Simulation summary

r2SCAN+rVV10 gives rhombohedral AuIn2S3Cl (space group R-3m) a bulk modulus B of 67 GPa. GGA-PBEsol gives tetragonal Ba2HfO4 (space group I4/mmm) a bulk modulus B of 121 GPa. r²SCAN gives YOsIr (space group Amm2) a bulk modulus B of 217 GPa. r²SCAN predicts that rhombohedral Pb3CdRu4O14 (space group R-3m) has a bulk modulus B of 154 GPa. r²SCAN gives triclinic CsLa4Ta5W3O28 (space group P1) a bulk modulus B of 29 GPa. r²SCAN predicts that orthorhombic SrCa2CdS4 (space group Cmmm) has a bulk modulus B of 63 GPa. r²SCAN predicts that orthorhombic WNiPt (space group Pmmn) has a bulk modulus B of 290 GPa. r2SCAN+rVV10 predicts that orthorhombic CsRbTe3 (space group Cmc2_1) has a bulk modulus B of 14 GPa. r²SCAN predicts that PbSnGe2Se4 (space group Pm) has a bulk modulus B of 23 GPa. r²SCAN predicts that NiTa3S6 (space group P6322) has a bulk modulus B of 93 GPa. r²SCAN predicts that SrNdGaO4 (space group Aem2) has a bulk modulus B of 147 GPa. r²SCAN predicts that BeSiN2 (space group P41212) has a bulk modulus B of 227 GPa. r2SCAN+rVV10 predicts that monoclinic Zn2InNbN4 (space group Pm) has a bulk modulus B of 168 GPa. GGA-PBEsol gives B-tantalum pentoxide a bulk modulus B of 129 GPa. r²SCAN predicts that hexagonal KSc4As3Te2 (space group P6_3/mmc) has a bulk modulus B of 59 GPa. r²SCAN gives tetragonal ordered HfGa0.5Al0.5 (space group P4/mmm) a bulk modulus B of 119 GPa. r²SCAN predicts that cubic strontium scandate (SrSc2O4) (space group Fd-3m) has a bulk modulus B of 138 GPa. r²SCAN gives tetragonal Y3Pt5Se (space group P4/nmm) a bulk modulus B of 122 GPa. r2SCAN+rVV10 gives (As4S5)(S8)3 (space group P1) a bulk modulus B of 10 GPa. r²SCAN gives Fe9GaGe2 (space group P4/mmm) a bulk modulus B of 163 GPa. r2SCAN+U gives Co2ScAl3O8 (space group P21) a bulk modulus B of 198 GPa. r2SCAN+rVV10 gives Ac3BiSc2S6 (space group Cmc21) a bulk modulus B of 65 GPa. r2SCAN+rVV10 gives orthorhombic Y2HfTe4S (space group Pnma) a bulk modulus B of 59 GPa. r²SCAN predicts that monoclinic Mg2UN3 (space group C2/m) has a bulk modulus B of 148 GPa.